* otherwise hydrogen-terminated Si(001) 2x1 surface, reaction SiHCl3(g) → SiHCl2* + Cl* (dissociative adsorption) at neighbouring atoms of two dimers in one row (bare Si and bare Si), cell cross-section 2.36 nm² parallel to the surface: transition-state theory on rev-vdW-DF2//r2SCAN+rVV10 (remark: r2SCAN+rVV10 missed its lab check on barriers) common logarithm of the barrier-crossing frequency per free site, in s⁻¹, from the gas at 1 Torr and 400 °C 2.8, common logarithm of the barrier-crossing frequency per free site, in s⁻¹, from the gas at 1 Torr and 600 °C 2.6, common logarithm of the barrier-crossing frequency per free site, in s⁻¹, from the gas at 1 Torr and 800 °C 2.5, common logarithm of the barrier-crossing frequency per free site, in s⁻¹, from the gas at 1 Torr and 1000 °C 2.4, log₁₀ of the first-order rate constant for reaction from the adsorbed state, in s⁻¹, at 400 °C 11.0, log₁₀ of the first-order rate constant for reaction from the adsorbed state, in s⁻¹, at 600 °C 11.3
* α-cristobalite SiO2(101) with 4.9 single silanols per nm², reaction O-Ta(NMe2)4* + H2O → O-Ta(NMe2)3(OH)* + HNMe2 (co-reactant's ligand exchange; following O-H* + Ta(NMe2)5 → O-Ta(NMe2)4* + HNMe2; the grafted Ta is bonded to one O of the surface), 1.63 nm² cell: transition-state theory on RPBE//r2SCAN+rVV10 (remark: r2SCAN+rVV10 missed its lab check on barriers) common logarithm of the barrier-crossing frequency per free site, in s⁻¹, from the gas at 1 Torr and 100 °C -2.0, common logarithm of the barrier-crossing frequency per free site, in s⁻¹, from the gas at 1 Torr and 200 °C -1.2, common logarithm of the barrier-crossing frequency per free site, in s⁻¹, from the gas at 1 Torr and 300 °C -0.7, common logarithm of the barrier-crossing frequency per free site, in s⁻¹, from the gas at 1 Torr and 400 °C -0.4, log₁₀ of the first-order rate constant for reaction from the adsorbed state, in s⁻¹, at 100 °C 5.2, log₁₀ of the first-order rate constant for reaction from the adsorbed state, in s⁻¹, at 200 °C 6.7